Ca₄Pd (Pm3̄m, cubic) by HSE06 (remark: without LO-TO splitting) => highest-frequency Γ mode without LO–TO splitting 197 1/cm